DFT results

Measurements on La2O3 (P-3m1) find an electronic permittivity of 4 (refractive index squared). HSE gives C-type lanthanum oxide an ε∞ of 3.72, a lowest zone-centre optical mode frequency of 79 cm^-1 and a frequency of the highest optical mode at the Γ point (LO–TO splitting included) of 548 cm^-1.
HSE predicts that Nd2GaAlO6 in P21/c, no. 14 has an ε∞ of 4.10, a lowest zone-centre optical mode frequency of 90 cm^-1 and a frequency of the highest optical mode at the Γ point (LO–TO splitting included) of 734 cm^-1.
r²SCAN gives BaPa2O6 in Pnma, no. 62 an ε∞ of 4.17, a lowest zone-centre optical mode frequency of 41 cm^-1 and a frequency of the highest optical mode at the Γ point (LO–TO splitting included) of 758 cm^-1.
HSE06, on the structure from r2SCAN gives Gd2MgHfO6 in P21/m, no. 11 an ε∞ of 3.99.
r²SCAN predicts that LaNbO4 (lanthanum niobate) in Cmc21, no. 36 has an ε∞ of 5.01, a lowest zone-centre optical mode frequency of 13 cm^-1, a frequency of the highest optical mode at the Γ point (LO–TO splitting included) of 838 cm^-1 and a mean wavenumber of the polar vibrational modes of 47 cm^-1.
r²SCAN predicts that GaAlO3 in Pna21, no. 33 has an ε∞ of 3.43, a lowest zone-centre optical mode frequency of 96 cm^-1 and a frequency of the highest optical mode at the Γ point (LO–TO splitting included) of 882 cm^-1.
r²SCAN gives Lu2Sn2O7 (lutetium stannate) in Fd-3m, no. 227 an ε∞ of 4.06, a lowest zone-centre optical mode frequency of 50 cm^-1 and a frequency of the highest optical mode at the Γ point (LO–TO splitting included) of 762 cm^-1.
HSE gives SrGe4O9 in P321, no. 150 an ε∞ of 3.07, a lowest zone-centre optical mode frequency of 36 cm^-1 and a frequency of the highest optical mode at the Γ point (LO–TO splitting included) of 936 cm^-1.